With r2SCAN+rVV10, we obtain for C16H4Cl4N4 (P-1, no. 2) (+1% (001) biaxial strain) a mean electron effective mass of 2.57 electron masses. Calculations on InIrF6 (R-3) with mBEEF yield a mean electron effective mass of 1.55 electron masses.